First-principles data

r2SCAN predicts that an O atom (neighbours In at 2.09 Å (which has 4 O), In at 2.10 Å (5 O), In at 2.14 Å (5 O); 2.46 Å from the defect) at an O vacancy holding one H (charge +1; as H on metal; the missing O was bonded to 3 In; nearest metals In at 1.9 Å, In at 2.1 Å, In at 2.1 Å, Zn at 3.2 Å and Zn at 3.4 Å) in amorphous InGaZnO4 of low density (4.75 g/cm³) (remark: not checked against measurements; a learned potential made the glass; without the cell's charged background, about 0.2 eV higher per unit of positive charge; with the core hole its sign may differ) has an initial-state contribution to the O 1s binding energy shift from the average over O atoms in the defect-free film of 0.15 eV and an initial-state O 1s core-level binding energy shift relative to the same atom in the defect-free structure of 0.74 eV.